Simulation summary

Formula	Space group	System	Theory	Result	experiment
Hg$_{2}$AuSbF$_{6}$	R3, rhombohedral	-	r2SCAN+rVV10, for the best-conducting or the mean polarisation	energy of the lowest plasmon for the best-conducting or the mean polarisation 3.28 eV	-
Tl$_{2}$CdSiSe$_{4}$	I$\bar{4}$2m, tetragonal	-	r²SCAN	electronic permittivity 7.97	-
NbMoSi$_{4}$	P4/mmm, tetragonal	-	r2SCAN+rVV10	magnetic moment 0.00 μB per atom	-
TiTe3O8	Ia-3	no spin	HSE06	calculated band gap 4.18 eV	-
LiGe2	Cmcm	-	r²SCAN	calculated band gap 0.00 eV	-
BaSr$_{2}$UN$_{4}$	Fmm2, orthorhombic	-	r²SCAN	volume 18.7 Å³ per atom	-
zincite (zinc oxide)	-	-	r²SCAN	magnetic moment 0.00 μB per atom	ZnO (P63mc): saturation moment per atom 0.0045 μB (298 K, defect-induced magnetism, 480 nm thick film, maximum versus thickness; bulk is diamagnetic, SQUID magnetometry)
cubic perovskite lead hafnate	-	-	HSE06	formation energy -2.52 eV per atom	-
La$_{4}$O$_{5}$Te	P$\bar{3}$m1, trigonal	-	HSE06	calculated least direct gap 1.99 eV; calculated band gap with spin-orbit coupling 1.70 eV; density 6.61 g/cm³; energy above competing phases 80 meV/atom	-
ZnPdSr2Sb2	P-6m2, No. 187	-	r2SCAN+rVV10	magnetic moment 0.00 μB per atom	-
ScAuAl	Pnma	-	r²SCAN	formation energy -0.82 eV per atom	-
PtGeS	Pmn2$_{1}$, orthorhombic	-	r²SCAN	density 9.41 g/cm³; energy above competing phases 25 meV/atom; cohesive energy 4.82 eV/atom	-
CuGaSbI	R3m, rhombohedral	-	r2SCAN with spin-orbit coupling	spin splitting at the valence edge in r2SCAN 1 meV; Rashba coefficient of the valence edge in r2SCAN 0.05 eV Å; spin splitting at the conduction edge in r2SCAN 30 meV; Rashba coefficient of the conduction edge in r2SCAN 1.55 eV Å; share of the conduction edge's spins on one axis in r2SCAN 50 %	-
BaNi2Ge	P63/mmc	-	PBEsol	phonon-limited resistivity at 300 K along the best direction 15.34 μΩ cm; ratio of the highest to the lowest resistivity by direction 14.46; phonon-limited resistivity at 77 K by Ziman's formula 4.29 μΩ cm; rise of the phonon-limited resistivity with temperature at 300 K 0.35 % per K; Drude lifetime of the electrons at 300 K 9.1 fs; plasma energy in PBEsol 4.93 eV	-
SnF$_{3}$	R$\bar{3}$, rhombohedral	-	r²SCAN	density 4.28 g/cm³; energy above competing phases 29 meV/atom; cohesive energy 4.05 eV/atom	-
SrAg$_{4}$Cd$_{2}$	P4$_{2}$/mnm, tetragonal	-	r²SCAN	volume 21.4 Å³ per atom	-